{"formula": "LuWO4", "sg": "C2/c", "xc": "DFT (PBEsol)", "volume [Å³/atom]": 11.6}
{"formula": "Y2Sn3Sb", "sg": "I41/amd, #141", "case": "neutral yttrium vacancy, simulation box of 24 atoms", "xc": "r2SCAN meta-GGA", "density of states within about 0.4 eV of the Fermi level [states/eV per atom]": 0.460}
{"formula": "NiCu3", "sg": "P-6m2", "case": "(11-20) surface, 5.0 Å film", "xc": "HSE06 hybrid DFT", "calculated band gap [eV]": 0.00, "expt.": "bulk Cu0.75Ni0.25 (alloy, Fm-3m): band gap = 0 eV (metallic, no gap)"}
{"formula": "Mn3Fe6SiGe2", "sg": "Immm", "xc": "DFT (PBEsol)", "density [g/cm³]": 8.566, "mean distance to the nearest neighbour [Å]": 2.394, "lattice constant a [Å]": 3.944, "lattice constant b [Å]": 5.592, "lattice constant c [Å]": 11.83, "mean distance from Si to its 8 nearest neighbours [Å]": 2.383}
{"formula": "Cu2HgSiS3Te", "sg": "Cm, #8", "case": "gallium atom occupying a silicon lattice site, 1 out of 4", "xc": "MACE-MPA-0 (machine-learned potential)", "substitution energy [eV]": -0.23}
{"formula": "HoPd2Si2", "sg": "I4/mmm, #139", "xc": "HSE12", "density of states within about 0.2 eV of the Fermi level [states/eV per atom]": 0.350, "spin polarisation near the Fermi level [%]": -6.19, "largest spin moment on one atom [μB]": 4.045, "expt.": "ordered moment = 7.7 μB (for Ho)"}
{"formula": "AlBAs2", "sg": "R3m", "case": "neutral As-on-Al antisite (site 2 of 2), 72-atom cell, from the pure elements", "xc": "LAK", "remark": "doubtful: it includes the strain energy of another functional's geometry", "defect formation energy [eV]": 2.49}
{"formula": "ordered Si0.5Ge0.5", "sg": "Pmma, #51", "case": "antimony atom occupying a silicon lattice site, 1 out of 16", "xc": "HSE06 hybrid DFT", "calculated widest gap near the Fermi level [eV]": 0.872, "calculated gap between filled and empty levels [eV]": 0.000, "expt.": "Si0.5Ge0.5 (alloy, amorphous): optical gap = 1.43 eV (film, hydrogenated a-Si,Ge:H, about 50 at.% Ge, magnetron sputtered, Tauc plot)"}
{"formula": "alpha-SrGeP2O8", "case": "neutral interstitial hydrogen, 48-atom cell, chemical potentials of the pure elements", "xc": "MACE-MPA-0 (machine-learned potential)", "defect formation energy [eV]": 0.15}
{"formula": "Ge2Bi2Te5", "sg": "R3m", "case": "Zn substituting for Bi (site 2 of 2), 1 in 8", "xc": "HSE06 hybrid DFT", "remark": "doubtful: it includes the strain energy of another functional's geometry", "substitution energy [eV]": -0.35}
{"formula": "PtPd2Te3Se3", "sg": "P3m1, #156", "case": "neutral antisite tellurium on the platinum sublattice, 36-atom cell, chemical potentials of the pure elements", "xc": "MACE-MPA-0 (machine-learned potential)", "defect formation energy [eV]": 1.58}
{"formula": "MnFe2Ni2", "sg": "R-3m, #166", "case": "copper atom occupying an iron lattice site, 1 out of 14", "xc": "HSE06 hybrid DFT", "remark": "doubtful: it includes the strain energy of another functional's geometry", "substitution energy [eV]": 0.15}
{"formula": "Ba5Bi2O2", "sg": "P4/mmm, #123", "case": "selenium atom occupying a bismuth lattice site (12-fold site), 1 out of 8", "xc": "r²SCAN+D3(BJ)", "remark": "doubtful: it includes the strain energy of another functional's geometry", "substitution energy [eV]": -0.70}
{"formula": "W3MoS5Te3", "sg": "P3m1", "case": "Bi substituting for Te (site 1 of 3), 1 in 9", "xc": "r²SCAN+rVV10", "lattice constant a [Å]": 3.283, "lattice constant c [Å]": 26.52, "mean distance from the doped site to its 3 nearest neighbours [Å]": 2.895, "change in volume per atom [%]": 0.016}
{"formula": "Ba3MoO6", "sg": "C2/m, #12", "case": "lutetium atom occupying a barium lattice site (6-fold site), 1 out of 12", "xc": "r²SCAN+rVV10", "net spin moment of the cell [μB]": 1, "largest spin moment on one atom [μB]": 0.290}
{"formula": "CsRbAg2HfSe4", "sg": "P2", "case": "Sc substituting for Hf, 1 in 4", "xc": "DFT-LDA", "remark": "doubtful: it includes the strain energy of another functional's geometry", "substitution energy [eV]": 0.35}
{"formula": "Hf6FeSn2", "sg": "P-62m, #189", "xc": "r2SCAN meta-GGA", "energy of formation [eV/atom]": -0.31}
{"formula": "Cd2HgZnSe4", "sg": "Amm2", "case": "neutral Se vacancy (next to 2 Cd and 2 Zn), 32-atom cell", "xc": "evGW0@r²SCAN", "calculated widest gap near the Fermi level [eV]": 1.294, "calculated gap between filled and empty levels [eV]": 1.294}
{"formula": "ScHf4Rh5", "sg": "P4/mmm, #123", "xc": "r²SCAN+SOC", "density of states within about 0.2 eV of the Fermi level [states/eV per atom]": 0.819}
{"formula": "mercuric sulfide (HgS)", "sg": "P42/mnm, #136", "case": "(1 1 0) face, 12.7 Å thick layer", "xc": "DFT-LDA", "ionization energy [eV]": 5.78, "expt.": "HgS (phase not stated): ionisation energy = 5.9 eV (photoelectric threshold)"}
{"formula": "ordered In0.5Ga1.5Se2Te", "sg": "Cm, #8", "case": "neutral interstitial fluorine, 30-atom cell, chemical potentials of the pure elements", "xc": "r²SCAN+D4", "defect formation energy [eV]": -2.10}
{"formula": "karrooite (MgTi2O5)", "sg": "Cmcm", "case": "Ag substituting for Mg, 1 in 6", "xc": "HSE06 hybrid DFT", "remark": "doubtful", "calculated widest gap near the Fermi level [eV]": 2.164, "expt.": "undoped MgTi2O5 (Cmcm): band gap = 3.6 eV (298 K)"}
{"formula": "LaRh4Ge2", "sg": "P42/mnm, #136", "case": "neutral lanthanum vacancy, 28-atom cell, chemical potentials of the pure elements", "xc": "r²SCAN+SOC", "remark": "doubtful: it includes the strain energy of another functional's geometry", "defect formation energy [eV]": 3.93}
{"formula": "chromium diarsenide (CrAs2)", "sg": "Pnn2, #34", "xc": "DFT (PBEsol)", "largest spin moment on one atom [μB]": 2.106}
{"formula": "UB2C", "sg": "R-3m, #166", "case": "phosphorus atom occupying a carbon lattice site, 1 out of 6", "xc": "DFT (PBEsol)", "lattice constant a [Å]": 6.563, "lattice constant c [Å]": 10.67, "mean distance from the doped site to its 2 nearest neighbours [Å]": 1.849, "change in volume per atom [%]": 3.464}
{"formula": "TaRh3", "sg": "P63/mmc, #194", "case": "(0001) face, 19.9 Å thick layer", "xc": "HSE06 hybrid DFT", "calculated band gap [eV]": 0.00}
{"formula": "ordered Pd2NiSi2.5Ge1.5", "sg": "Cm, #8", "xc": "HSE12s", "calculated band gap [eV]": 0.00}
{"formula": "AuAg12Sn6", "sg": "R-3, #148", "case": "neutral silver self-interstitial, simulation box of 38 atoms", "xc": "r2SCAN meta-GGA", "largest shift of a host atom [Å]": 0.553}
{"formula": "CaPt5Sb", "sg": "P-1", "case": "neutral Ca-on-Pt antisite (12-fold site), 42-atom cell", "xc": "optPBE-vdW", "density of states within about 0.4 eV of the Fermi level [states/eV per atom]": 0.517}
{"formula": "ScInAl", "sg": "P-6m2, #187", "case": "(11-20) face, 13.9 Å thick layer", "xc": "N12", "work function [eV]": 3.95}
{"formula": "Ag3SbF12", "sg": "P-1, #2", "case": "neutral fluorine vacancy (site 1 of 6), simulation box of 32 atoms", "xc": "r2SCAN meta-GGA", "net spin moment of the cell [μB]": 1, "largest spin moment on one atom [μB]": 0.496}
{"formula": "IrCoGe4", "sg": "P4/mmm, #123", "case": "platinum atom occupying an iridium lattice site, 1 out of 4", "xc": "PET-OMat-S (machine-learned potential)", "substitution energy [eV]": -0.40}